Mg at the Σ7(321)[-111] symmetric tilt GB in fcc Rh, substitutional at Rh site, 1.23 solute atoms/nm² | DFT-r2SCAN | nearest-neighbor Mg-Rh distance (shortest) 2.67 Å | net Bader charge of the Mg solute atom 1.62 e | dilation normal to the GB plane relative to the clean GB 0.02 Å